vacancy-compensated Zn-substituted B1-AlN (dopant cation fraction 6.25%, 2.08% of N sites empty), unstressed, disorder represented by a single Al$_{45}$Zn$_{3}$N$_{47}$ quasirandom cell by r²SCAN+rVV10 => mean Bader charge of Al 2.54 e, mean Bader charge of Zn 1.14 e, mean Bader charge of N -2.50 e
wurtzite AlN with 25% Sc on the cation sublattice, (0001) film, -2% epitaxial strain, one Al$_{36}$Sc$_{12}$N$_{48}$ SQS supercell by r²SCAN+rVV10 => mean Bader charge of Al 2.50 e, mean Bader charge of Sc 1.87 e, mean Bader charge of N -2.34 e
aluminum-substituted tetragonal HfO$_{2}$ (P42/nmc) with a cation doping level of 6.25%, a compensating vacancy concentration of 1.56% of O sites and sequential dopant filling of adjacent cation layers parallel to (010) of the ferroelectric phase, Hf$_{30}$Al$_{2}$O$_{63}$ supercell, zero stress by r²SCAN+rVV10 => mean Bader charge of Al 2.57 e, mean Bader charge of Hf 2.74 e, mean Bader charge of O -1.38 e
cubic zinc-blende Al$_{0.67}$Sc$_{0.33}$N with 16.7% of the cations substituted by Gd, unstressed, disorder represented by a single Al$_{24}$Sc$_{16}$Gd$_{8}$N$_{48}$ quasirandom cell by r²SCAN+rVV10 => mean Bader charge of Al 2.47 e, mean Bader charge of Sc 1.86 e, mean Bader charge of Gd 1.83 e, mean Bader charge of N -2.16 e
planar-constrained hexagonal h-Al$_{0.67}$Sc$_{0.33}$N with 16.7% of the cations replaced by In, unstressed, disorder represented by a single Al$_{24}$Sc$_{16}$In$_{8}$N$_{48}$ quasirandom cell by r²SCAN+rVV10 => mean Bader charge of Al 2.50 e, mean Bader charge of Sc 1.89 e, mean Bader charge of In 1.60 e, mean Bader charge of N -2.15 e
wurtzite Al$_{0.67}$Sc$_{0.33}$N with charge-compensating vacancies on 4.17% of cation sites and 4.17% of N sites, unstressed, disorder represented by a single Al$_{30}$Sc$_{16}$N$_{46}$ quasirandom cell by r²SCAN+rVV10 => mean Bader charge of Al 2.50 e, mean Bader charge of Sc 1.88 e, mean Bader charge of N -2.28 e
cubic zinc-blende Al$_{0.83}$Sc$_{0.17}$N with 12.5% of the cations substituted by Y, unstressed, disorder represented by a single Al$_{34}$Sc$_{8}$Y$_{6}$N$_{48}$ quasirandom cell by r²SCAN+rVV10 => mean Bader charge of Al 2.48 e, mean Bader charge of Sc 1.86 e, mean Bader charge of Y 1.94 e, mean Bader charge of N -2.31 e
tetragonal (P42/nmc) HfO$_{2}$ co-doped with 6.25 at.% Al and 6.25 at.% P (cation basis), unstressed, disorder represented by a single Hf$_{28}$Al$_{2}$P$_{2}$O$_{64}$ quasirandom cell by r²SCAN+rVV10 (remark: the tetragonal cell is distorted, and is tetragonal only on average) => mean Bader charge of Al 2.59 e, mean Bader charge of Hf 2.74 e, mean Bader charge of P 3.87 e, mean Bader charge of O -1.40 e
rock salt AlN with Zn on 18.8% of the cation sites and compensating vacancies on 6.25% of the N sites, stress-free, one quasi-random Al39Zn9N45 cell by r²SCAN+rVV10 => mean Bader charge of Al 2.53 e, mean Bader charge of Zn 1.14 e, mean Bader charge of N -2.42 e
wurtzite Al0.83Sc0.17N with Gd on 12.5% of the cation sites, stress-free, one quasi-random Al34Sc8Gd6N48 cell by r²SCAN+rVV10 => mean Bader charge of Al 2.49 e, mean Bader charge of Gd 1.86 e, mean Bader charge of Sc 1.88 e, mean Bader charge of N -2.31 e
rock salt Al0.67Sc0.33N with Lu on 12.5% of the cation sites, stress-free, one quasi-random Al26Sc16Lu6N48 cell by r²SCAN+rVV10 => mean Bader charge of Al 2.51 e, mean Bader charge of Sc 1.89 e, mean Bader charge of Lu 1.93 e, mean Bader charge of N -2.23 e
antipolar o-HfO$_{2}$ (Pbca) with 3.12% of cation sites occupied by Al and 3.12% by Nb, unstressed, disorder represented by a single Hf$_{30}$AlNbO$_{64}$ quasirandom cell by r²SCAN+rVV10 => mean Bader charge of Al 2.60 e, mean Bader charge of Hf 2.73 e, mean Bader charge of Nb 2.88 e, mean Bader charge of O -1.37 e
Si-substituted wurtzite Al$_{0.75}$Sc$_{0.25}$N (cation-site fraction 6.25%) with compensating cation vacancies (cation-site fraction 2.08%), (0001) film, +2% epitaxial strain, one Al$_{32}$Sc$_{12}$Si$_{3}$N$_{48}$ SQS supercell by r²SCAN+rVV10 => mean Bader charge of Al 2.49 e, mean Bader charge of Sc 1.90 e, mean Bader charge of Si 3.12 e, mean Bader charge of N -2.33 e
calcium and titanium co-doped AlN, rocksalt phase, at 16.7% and 16.7% of the cation sites, respectively, unstressed, disorder represented by a single Al$_{32}$Ca$_{8}$Ti$_{8}$N$_{48}$ quasirandom cell by r²SCAN+rVV10 => mean Bader charge of Al 2.52 e, mean Bader charge of Ti 2.06 e, mean Bader charge of Ca 1.38 e, mean Bader charge of N -2.25 e
rock-salt AlN doped with 4.17 at.% Sc (cation basis), unstressed, disorder represented by a single Al$_{46}$Sc$_{2}$N$_{48}$ quasirandom cell by r²SCAN+rVV10 => mean Bader charge of Al 2.54 e, mean Bader charge of Sc 1.90 e, mean Bader charge of N -2.52 e
rock-salt AlN doped with 25 at.% Yb (cation basis), unstressed, disorder represented by a single Al$_{36}$Yb$_{12}$N$_{48}$ quasirandom cell by r²SCAN+rVV10 => mean Bader charge of Al 2.51 e, mean Bader charge of Yb 1.93 e, mean Bader charge of N -2.37 e
rock salt Al0.67Sc0.33N with Be on 18.8% of the cation sites and compensating vacancies on 6.25% of the N sites, stress-free, one quasi-random Al23Sc16Be9N45 cell by r²SCAN+rVV10 => mean Bader charge of Al 2.52 e, mean Bader charge of Sc 1.88 e, mean Bader charge of Be 1.72 e, mean Bader charge of N -2.30 e
magnesium and hafnium co-doped zinc blende AlN, 8.33 at.% Mg and 8.33 at.% Hf on the cation sublattice, unstressed, disorder represented by a single Al$_{40}$Mg$_{4}$Hf$_{4}$N$_{48}$ quasirandom cell by r²SCAN+rVV10 => mean Bader charge of Al 2.49 e, mean Bader charge of Hf 2.29 e, mean Bader charge of Mg 1.69 e, mean Bader charge of N -2.40 e
wurtzite AlN alloyed with Zn and V at 4.17% and 2.08% of the cation sites, respectively, unstressed, disorder represented by a single Al$_{45}$Zn$_{2}$VN$_{48}$ quasirandom cell by r²SCAN+rVV10 => mean Bader charge of Al 2.50 e, mean Bader charge of Zn 1.09 e, mean Bader charge of V 2.02 e, mean Bader charge of N -2.43 e
m-Hf$_{0.5}$Zr$_{0.5}$O$_{2}$ (space group P21/c) with substitutional Al at 6.25% and Si at 3.12% of cation sites plus charge-compensating vacancies at 1.56% of O sites, unstressed, disorder represented by a single Zr$_{15}$Hf$_{14}$Al$_{2}$SiO$_{63}$ quasirandom cell by r²SCAN+rVV10 => mean Bader charge of Al 2.59 e, mean Bader charge of Hf 2.72 e, mean Bader charge of Zr 2.68 e, mean Bader charge of Si 3.29 e, mean Bader charge of O -1.38 e
wurtzite AlN with Zn on 8.33% of the cation sites and Si on 8.33% of the cation sites, (0001) film at +1% biaxial strain, one quasi-random Al40Zn4Si4N48 cell by r²SCAN+rVV10 => mean Bader charge of Al 2.50 e, mean Bader charge of Zn 1.10 e, mean Bader charge of Si 3.13 e, mean Bader charge of N -2.44 e
wurtzite Al0.75Sc0.25N with In on 2.08% of the cation sites, stress-free, one quasi-random Al35Sc12InN48 cell by r²SCAN+rVV10 => mean Bader charge of Al 2.49 e, mean Bader charge of Sc 1.88 e, mean Bader charge of In 1.52 e, mean Bader charge of N -2.32 e
wurtzite AlN alloyed with Zn and Hf at 8.33% and 8.33% of the cation sites, respectively, (0001) film, +2% epitaxial strain, one Al$_{40}$Zn$_{4}$Hf$_{4}$N$_{48}$ SQS supercell by r²SCAN+rVV10 => mean Bader charge of Al 2.50 e, mean Bader charge of Zn 1.09 e, mean Bader charge of Hf 2.34 e, mean Bader charge of N -2.37 e
(Zn, Ti) co-doped layered hexagonal AlN with 4.17% Zn and 4.17% Ti on the cation sites, layers held flat, unstressed, disorder represented by a single Al$_{44}$Zn$_{2}$Ti$_{2}$N$_{48}$ quasirandom cell by r²SCAN+rVV10 => mean Bader charge of Al 2.53 e, mean Bader charge of Zn 1.16 e, mean Bader charge of Ti 2.07 e, mean Bader charge of N -2.45 e
wurtzite Al$_{0.75}$Sc$_{0.25}$N with 8.33% La on the cation sublattice, (0001) film, +3% epitaxial strain, one Al$_{32}$Sc$_{12}$La$_{4}$N$_{48}$ SQS supercell by r²SCAN+rVV10 => mean Bader charge of Al 2.48 e, mean Bader charge of La 1.81 e, mean Bader charge of Sc 1.89 e, mean Bader charge of N -2.28 e
wurtzite Al0.67Sc0.33N with B on 8.33% of the cation sites, (0001) film at -3% biaxial strain, one quasi-random Al28Sc16B4N48 cell by r²SCAN+rVV10 => mean Bader charge of Al 2.50 e, mean Bader charge of Sc 1.88 e, mean Bader charge of B 2.25 e, mean Bader charge of N -2.27 e
polar o-ZrO$_{2}$ with 6.25% of the cations replaced by Al and 1.56% of the O sites left vacant as compensation, epitaxially strained to the (001) plane of the polar phase at +1% biaxial strain, in its own lowest-energy orientation, single Zr$_{30}$Al$_{2}$O$_{63}$ SQS by r²SCAN+rVV10 => mean Bader charge of Al 2.59 e, mean Bader charge of Zr 2.69 e, mean Bader charge of O -1.36 e
wurtzite AlN with 16.7% Sc on the cation sublattice, (0001) film, -2% epitaxial strain, one Al$_{40}$Sc$_{8}$N$_{48}$ SQS supercell by r²SCAN+rVV10 => mean Bader charge of Al 2.50 e, mean Bader charge of Sc 1.87 e, mean Bader charge of N -2.39 e
wurtzite Al0.75Sc0.25N with Gd on 8.33% of the cation sites, stress-free, one quasi-random Al32Sc12Gd4N48 cell by r²SCAN+rVV10 => mean Bader charge of Al 2.49 e, mean Bader charge of Gd 1.86 e, mean Bader charge of Sc 1.88 e, mean Bader charge of N -2.29 e
cubic zinc-blende AlN with 4.17% of the cations substituted by Lu, unstressed, disorder represented by a single Al$_{46}$Lu$_{2}$N$_{48}$ quasirandom cell by r²SCAN+rVV10 => mean Bader charge of Al 2.49 e, mean Bader charge of Lu 1.91 e, mean Bader charge of N -2.47 e
wurtzite AlN alloyed with Ga and Y at 16.7% and 16.7% of the cation sites, respectively, unstressed, disorder represented by a single Al$_{32}$Ga$_{8}$Y$_{8}$N$_{48}$ quasirandom cell by r²SCAN+rVV10 => mean Bader charge of Al 2.49 e, mean Bader charge of Ga 1.62 e, mean Bader charge of Y 1.97 e, mean Bader charge of N -2.26 e
planar-constrained hexagonal h-AlN with 8.33% of the cations replaced by Er, unstressed, disorder represented by a single Al$_{44}$Er$_{4}$N$_{48}$ quasirandom cell by r²SCAN+rVV10 => mean Bader charge of Al 2.52 e, mean Bader charge of Er 1.89 e, mean Bader charge of N -2.47 e